DFT results

r²SCAN shifted to the HSE06 gap predicts that Y<sub>2</sub>H<sub>4</sub>S (R-3m) has a n(0) of 2.56, an electronic part of the relative permittivity (ε<sub>el</sub>) of 6.56, a real part of the complex refractive index at 589 nm of 2.99, a birefringence Δn at long wavelengths of 0.178, a birefringence at 589 nm of 0.576 and a lowest photon energy with direct absorption coefficient α<sub>dir</sub> ≥ 1 μm⁻¹ of 2.11 eV.
r²SCAN+rVV10 shifted to the HSE06 gap predicts that C19H16N4S (P-1) has a n(0) of 2.05, an electronic part of the relative permittivity (ε<sub>el</sub>) of 4.21, a real part of the complex refractive index at 589 nm of 2.54, a birefringence Δn at long wavelengths of 0.781, a birefringence at 589 nm of 1.751 and a lowest photon energy with direct absorption coefficient α<sub>dir</sub> ≥ 1 μm⁻¹ of 2.30 eV.
r²SCAN+U shifted to the HSE06 gap predicts that Ca2VF8 (C2/m) has a n(0) of 1.54, an electronic part of the relative permittivity (ε<sub>el</sub>) of 2.37, a real part of the complex refractive index at 589 nm of 1.55, a birefringence Δn at long wavelengths of 0.092, a birefringence at 589 nm of 0.099 and an Abbe value of 51.
r²SCAN+rVV10 shifted to the HSE06 gap predicts that LiHgCl<sub>3</sub> (Cmc2<sub>1</sub>) has a n(0) of 1.89, an electronic part of the relative permittivity (ε<sub>el</sub>) of 3.55, a real part of the complex refractive index at 589 nm of 1.94, a birefringence Δn at long wavelengths of 0.028, a birefringence at 589 nm of 0.028 and an Abbe value of 22.